| compound | symmetry | expt. | theory | result |
|---|---|---|---|---|
| OsCuAl3 | P3m1 | - | DFT (r2SCAN) | density 7.25 g/cm³; energy above competing phases 107 meV/atom; cohesive energy 4.92 eV/atom; states at Fermi level 0.42 per eV per atom |
| GeTa2O6 | C2/c | - | DFT (r2SCAN) | density 7.77 g/cm³; energy above competing phases 22 meV/atom; cohesive energy 6.78 eV/atom |
| TlBiO2 | P2/c | - | DFT (r2SCAN) | density 8.62 g/cm³; energy above competing phases 17 meV/atom; cohesive energy 3.57 eV/atom |
| ordered Mg0.5Cd0.5SiAs0.5P1.5 | P1 | - | DFT (r2SCAN) | density 3.47 g/cm³; cohesive energy 3.53 eV/atom |
| NaFe2Rh3O8 | P4_332 | - | r²SCAN+U | density 6.15 g/cm³; energy above competing phases 44 meV/atom |
| SrY3Te4 | Pm-3m | - | r²SCAN+rVV10 | density 5.89 g/cm³; energy above competing phases 78 meV/atom; cohesive energy 4.72 eV/atom; states at Fermi level 0.51 per eV per atom |
| Bi2O2Te | I4/mmm | - | DFT (r2SCAN) | density 9.43 g/cm³; energy above competing phases -7 meV/atom; cohesive energy 3.46 eV/atom |
| SrHfV2O8 | P2_1/c | - | r²SCAN+U | density 5.80 g/cm³; energy above competing phases 29 meV/atom |
| WBO4 | I41/amd | - | DFT (r2SCAN) | density 8.09 g/cm³; energy above competing phases 104 meV/atom; cohesive energy 6.52 eV/atom |
| chalcopyrite CdSiP2 | - | density 4 g/cm³ (chalcopyrite) | DFT (r2SCAN) | density 3.96 g/cm³; energy above competing phases -114 meV/atom; cohesive energy 3.42 eV/atom |
| TlTaS2 | P-6m2 | - | r²SCAN+rVV10 | density 8.55 g/cm³; energy above competing phases 23 meV/atom; cohesive energy 5.22 eV/atom; states at Fermi level 0.40 per eV per atom |
| PbAl9P9Te2S36 | P1 | - | r²SCAN+rVV10 | density 2.48 g/cm³; energy above competing phases 35 meV/atom; cohesive energy 3.87 eV/atom |
| ScAsSe3 | P6_3/m | - | r²SCAN+rVV10 | density 4.34 g/cm³; energy above competing phases 32 meV/atom; cohesive energy 4.09 eV/atom |
| BiO2 | C2/c | - | r²SCAN+rVV10 | density 9.50 g/cm³; energy above competing phases -11 meV/atom; cohesive energy 3.89 eV/atom |
| NiMn2F6 | R3 | - | r²SCAN+U | density 3.88 g/cm³ |
| TlAgO2 | P63/mmc | - | r²SCAN+rVV10 | density 8.91 g/cm³; energy above competing phases 4 meV/atom; cohesive energy 3.39 eV/atom; states at Fermi level 0.13 per eV per atom |
| Li12Mg4Pd5Ge5Te3 | R3m | - | r²SCAN+rVV10 | density 4.95 g/cm³; energy above competing phases 42 meV/atom; cohesive energy 3.34 eV/atom; states at Fermi level 0.23 per eV per atom |
| Sc2Tc3Si | R-3m | - | DFT (r2SCAN) | density 6.99 g/cm³; energy above competing phases 40 meV/atom; states at Fermi level 0.62 per eV per atom |
| Sc2S3 | C2/m | Sc2S3 (Fddd): density 2.897 g/cm³ (pycnometry), cohesive energy 5.71 eV per atom (heats of formation) | DFT (r2SCAN) | density 2.87 g/cm³; energy above competing phases 49 meV/atom; cohesive energy 5.53 eV/atom |
| GaSb3O6 | P21/c | - | r²SCAN+rVV10 | density 5.77 g/cm³; cohesive energy 4.44 eV/atom |
| K2NaNi3H9 | R-3m | - | DFT (r2SCAN) | density 3.07 g/cm³; energy above competing phases 42 meV/atom; cohesive energy 2.73 eV/atom |
| ordered Ga0.5Al0.5N | Pna2_1 | - | DFT (r2SCAN) | density 4.76 g/cm³; energy above competing phases 2 meV/atom; cohesive energy 5.14 eV/atom |
| CuBe4CoO6 | R-3m | - | r²SCAN+U | density 4.51 g/cm³; energy above competing phases 16 meV/atom |
| Mn3RhPd2 | C2/m | - | DFT (r2SCAN) | density 9.18 g/cm³; energy above competing phases 11 meV/atom; cohesive energy 4.39 eV/atom; states at Fermi level 0.45 per eV per atom |